Computed values

Sc2S (P63/mmc), (10-10) surface, 8.9 Å film / HSE (remark: doubtful: it includes the strain energy of another functional's geometry) / surface energy per unit area 1.26 J/m²
Hf3Ti2TaN6 (hafnium titanium tantalum nitride) (C2/m), (010) surface, d_slab = 14.0 Å / r²SCAN+SOC (remark: doubtful: it includes the strain energy of another functional's geometry) / surface energy per unit area 2.70 J/m²
(010) titanium monosilicide surface (Cmmm), d_slab = 10.3 Å / PET-OMat-S (machine-learned potential) / surface energy per unit area 1.03 J/m²
(100) perovskite LuGaO3 surface, d_slab = 5.5 Å / MACE-MPA-0 (machine-learned potential) / surface energy per unit area 1.22 J/m²
(100) Hg3SSe2 surface (Cmc2_1), d_slab = 6.4 Å / HSE (remark: doubtful: it includes the strain energy of another functional's geometry) / surface energy per unit area 0.14 J/m²
Ti2CuAl3 intermetallic (P6_3/mmc), (10-10) surface, d_slab = 8.9 Å / r²SCAN+D3(BJ) (remark: doubtful: it includes the strain energy of another functional's geometry) / surface energy per unit area 2.17 J/m²
AgSn4Sb5 (I4/mmm), (001) surface, 15.0 Å film / SOGGA (remark: doubtful: it includes the strain energy of another functional's geometry) / surface energy per unit area 0.37 J/m²
Zr2Ti4MoN7 (zirconium titanium molybdenum nitride) (C2/m), (100) surface, d_slab = 9.6 Å / MS0 (remark: doubtful: it includes the strain energy of another functional's geometry) / surface energy per unit area 2.08 J/m²
(100) triiron aluminide surface (I4/mmm), d_slab = 8.0 Å / HSE (remark: doubtful: it includes the strain energy of another functional's geometry) / surface energy per unit area 1.84 J/m²
(100) BaBiS2F surface (P4/nmm), d_slab = 10.5 Å / r²SCAN+SOC / surface energy per unit area 0.53 J/m²
(11-20) chromium gallium carbide surface (R-3m), d_slab = 5.7 Å / SevenNet-0 (machine-learned potential) / surface energy per unit area 2.51 J/m²
(11-20) Ta4C2N surface (R-3m), d_slab = 4.7 Å / BEEF-vdW (remark: doubtful: it includes the strain energy of another functional's geometry) / surface energy per unit area 3.11 J/m²
MgHgSe2 (magnesium mercury selenide) (I-42d), (110) surface, d_slab = 6.4 Å / r²SCAN / surface energy per unit area 0.38 J/m²
Ca2Ti3O8 (calcium titanium oxide) (C2/m), (110) surface, d_slab = 5.2 Å / GGA-PBEsol / surface energy per unit area 0.92 J/m²
Mg3Sc3Pd2Au intermetallic (P-62m), (10-10) surface, d_slab = 18.7 Å / GGA-PBEsol / surface energy per unit area 1.26 J/m²
(100) Cd5S3SeTe surface (Imm2), d_slab = 8.5 Å / GGA-PBEsol / surface energy per unit area 0.34 J/m²
La3Sb (lanthanum antimonide) (Pm-3m), (111) surface, d_slab = 8.5 Å / HSE (remark: doubtful: it includes the strain energy of another functional's geometry) / surface energy per unit area 0.76 J/m²
SrPtIn4 (Cmcm), (110) surface, 13.2 Å film / HSE (remark: doubtful: it includes the strain energy of another functional's geometry) / surface energy per unit area 0.82 J/m²
Sc3MnAl3Si2 (scandium manganese aluminum silicide) (P-62m), (10-10) surface, d_slab = 22.8 Å / HSE (remark: not the ground state; doubtful: it includes the strain energy of another functional's geometry) / surface energy per unit area 1.51 J/m²
Ta3C2 (R-3m), (11-20) surface, 10.9 Å film / r²SCAN / surface energy per unit area 3.65 J/m²
(11-20) Ga4AlPSb4 surface (R3m), d_slab = 6.4 Å / LDA (remark: doubtful: it includes the strain energy of another functional's geometry) / surface energy per unit area 0.68 J/m²
HfTiNiSi2 (hafnium titanium nickel silicide) (I-4m2), (100) surface, d_slab = 5.7 Å / PET-OMat-S+D3(BJ) (machine-learned potential) / surface energy per unit area 2.31 J/m²
Ni7In3 intermetallic (C2/m), (100) surface, d_slab = 19.5 Å / GGA-PBEsol / surface energy per unit area 1.58 J/m²
(001) Ca2GeS4 surface (Fddd), d_slab = 11.3 Å / r²SCAN / surface energy per unit area 0.44 J/m²